RbKTe₅ in Cm
functional: r2SCAN meta-GGA
remark: without LO-TO splitting
highest-frequency Γ mode without LO–TO splitting: 166 cm-1

CoRh₄Ni₂Cu in P4mm
functional: r2SCAN meta-GGA
remark: doubtful; without LO-TO splitting
highest-frequency Γ mode without LO–TO splitting: 247 cm-1